PW91 run on GeSe, 2D form finished: ionization potential = 4.57 eV
WC run on Mo2SeTe3, 2D form, ε = +1% along the shortest lattice translation, zero transverse strain (remark: doubtful) finished: ionization potential = 5.15 eV